1. ferroelectric lithium metaniobate [R3c], neutral vacancy on the Nb sublattice (V<sub>Nb</sub>), 40-atom cell: DFT (r2SCAN) M<sub>tot</sub> per cell 5.001 Bohr magnetons, maximum local spin moment 0.935 Bohr magnetons
2. tetragonal Zn<sub>7</sub>IrSr<sub>2</sub> [P-4m2], neutral vacancy on the Zn sublattice (V<sub>Zn</sub>) (site 3 of 5), 30-atom cell, from the pure elements: DFT (r2SCAN) defect formation energy 1.1 eV
3. Zn2SeTe [I-42d]: DFT-PBEsol mean atomic volume 25 Å3/atom
4. ordered UO<sub>2</sub>Br<sub>0.25</sub>Cl<sub>0.75</sub>, 2D form: DFT-PBEsol maximum local spin moment 0.856 Bohr magnetons, ΔE<sub>mix</sub> vs. isostructural 2D UO<sub>2</sub>Br and 2D UO<sub>2</sub>Cl 0.074 meV atom⁻¹
5. monoclinic potassium tetraiodoaurate(III) [P2<sub>1</sub>/c], (001) facet, 6.8 Å film: hybrid DFT (HSE06) surface formation energy 0.1 J/m²
6. scandium oxide chloride, Br replacing Cl (Br<sub>Cl</sub>) in a sheet, 1 in 8: DFT (r2SCAN) IP 8.2 eV
7. BaMg5Pt2 [Immm], (010) surface, 8.2 Å film: r²SCAN+SOC electron work function 3.2 eV
8. orthorhombic SnHgAg<sub>2</sub>S<sub>4</sub> [Pmn2<sub>1</sub>], In replacing Sn (In<sub>Sn</sub>), 1 in 4: r²SCAN+D3(BJ)-ATM (remark: doubtful: it includes the strain energy of another functional's geometry) ΔE<sub>sub</sub> 0.1 eV
9. tetragonal Ag<sub>4</sub>Ta [I4/m]: hybrid DFT (HSE06) formation energy 0.4 eV atom⁻¹
10. Y2CuZnAs2O2 [P-4m2], Ag substituting for Zn, 1 in 4: vdW-DF2 density of electronic states g(E) within roughly 0.4 eV on either side of the Fermi level 0.257 states/eV per atom
11. beta-trisilicon tetranitride [P6<sub>3</sub>/m], Al replacing Si (Al<sub>Si</sub>), 1 in 12: DFT-PBEsol (remark: doubtful: the moment doesn't fit the electron count, so bands are partly filled on this k-mesh) M<sub>tot</sub> per cell 0.776 Bohr magnetons, maximum local spin moment 0.129 Bohr magnetons
12. Y2Pt4Al3Sn [C222]: hybrid DFT (HSE06) density of electronic states g(E) within roughly 0.4 eV on either side of the Fermi level 0.356 states/eV per atom
13. SrFe2NAs [Cmcm]: DFT (r2SCAN) bulk elastic modulus 140 GPa
14. tetragonal PdYBC [P4/nmm]: PET-MAD-S 1.6 (machine-learned potential) mean atomic volume 14 Å3/atom
15. orthorhombic GaCd<sub>2</sub>NO<sub>2</sub> [Cmc2<sub>1</sub>]: DFT (r2SCAN) mean atomic volume 15 Å3/atom
16. tetragonal zirconium silicon sulfide [P4/nmm], Zn replacing Si (Zn<sub>Si</sub>), 1 in 8: DFT (r2SCAN) lattice parameter along the a axis 3.547 Å, lattice parameter c 8.163 Å, average distance from the dopant site to its 8 nearest neighbors 2.674 Å, relative change in mean atomic volume 0.103 %